Computed values

With r2SCAN with semicore states, we obtain for an O atom (bonded to 2 In and 1 Zn at 1.92 to 2.10 Å) in amorphous multicomponent oxide with In, Ga and Zn cations in a mole ratio of 3:1:2 (defect-free, melt-quenched sample 1) (remark: such values missed their lab check; a learned potential made the glass) a quadrupole coupling C_Q of ¹⁷O of 4.10 MHz. With HSE06 on r2SCAN geometries, we obtain for an O atom (bonded to 1 Ga and 3 Zn at 1.88 to 2.05 Å) in gallium zinc oxide (amorphous, 1 Ga per 2 Zn) (defect-free, melt-quenched sample 2) (remark: such values missed their lab check; a learned potential made the glass; the sign means little, as η is near 1) a quadrupole coupling C_Q of ¹⁷O of -2.33 MHz.